Computed values

At the r²SCAN level, Sb substituting for Te (site 1 of 2) in ScInTe2 in R3m (1 in 14) shows an energy of substitution of 1.24 eV.